Simulation summary

Compound  Symmetry  Functional  Result
F5 Fe1 K2  C2/m, no. 12  r2SCAN+U  average K vibrational frequency ω_av 128 cm-1; average Fe vibrational frequency ω_av 283 cm-1; average F vibrational frequency ω_av 263 cm-1
In1 S1 Se1 Y1  R3m, no. 160  r2SCAN+rVV10  average Y vibrational frequency ω_av 141 cm-1; average In vibrational frequency ω_av 52 cm-1; average Se vibrational frequency ω_av 124 cm-1; average S vibrational frequency ω_av 213 cm-1
H1 O5 Pr1 S1  P2₁/c, no. 14  r2SCAN meta-GGA  average Pr vibrational frequency ω_av 137 cm-1; average H vibrational frequency ω_av 1672 cm-1; average S vibrational frequency ω_av 693 cm-1; average O vibrational frequency ω_av 487 cm-1
α-zinc pyrovanadate  C2/c, no. 15  r2SCAN meta-GGA  average Zn vibrational frequency ω_av 176 cm-1; average V vibrational frequency ω_av 414 cm-1; average O vibrational frequency ω_av 433 cm-1
lanthanum oxide  R3̄c, no. 167  r2SCAN meta-GGA  average La vibrational frequency ω_av 136 cm-1; average O vibrational frequency ω_av 317 cm-1
Sr2YMn3O8  P4/mmm  r2SCAN+U  average Sr vibrational frequency ω_av 128 cm-1; average Y vibrational frequency ω_av 171 cm-1; average Mn vibrational frequency ω_av 289 cm-1; average O vibrational frequency ω_av 366 cm-1
In2 Mg1 Rh4 Y1  P4/mmm, no. 123  r2SCAN meta-GGA  average Y vibrational frequency ω_av 173 cm-1; average Mg vibrational frequency ω_av 256 cm-1; average Rh vibrational frequency ω_av 138 cm-1; average In vibrational frequency ω_av 142 cm-1
Al1 Ba2 H7  C2/c, no. 15  r2SCAN meta-GGA  average Ba vibrational frequency ω_av 88 cm-1; average Al vibrational frequency ω_av 299 cm-1; average H vibrational frequency ω_av 940 cm-1